Computed values

[r2SCAN] amorphous InGaZnO4, O atom (bonded to 1 In, 1 Ga and 2 Zn; 3.46 Å from the defect) at interstitial H (charge -1; as H on metal; nearest metals Zn at 1.8 Å, Ga at 1.8 Å, In at 2.1 Å, In at 2.7 Å and Zn at 3.1 Å) (remark: not checked against measurements; a learned potential made the glass; usually not the lowest form at this charge; without the cell's charged background, about 0.2 eV higher per unit of positive charge; with the core hole its sign may differ): initial-state contribution to the O 1s binding energy shift from the average over O atoms in the defect-free film = 0.61 eV, initial-state O 1s core-level shift (CLS) from the same atom's binding energy in the pristine structure = 0.07 eV
[scalar-relativistic LDA] an isolated pair of neutral Mn and Kr atoms, lowest electronic state found, relative to the separate atoms (remark: not checked against measurements): pair potential V(r) at r = 3.25 Å = -0.030 eV, pair potential V(r) at r = 3.5 Å = -0.050 eV, pair potential V(r) at r = 3.75 Å = -0.054 eV